Within r²SCAN+rVV10, the etch step (*Si)SiF3 + HF(g) → *SiH + SiF4(g) (HF breaking the last Si-Si back bond; once the site has reacted with 2 HF) on silicon (100)-(2×1) with a single hydrogen on each dimer atom (A = 1.18 nm² per surface cell) is found to have a length of the new Si-H bond in the product of 1.48 Å.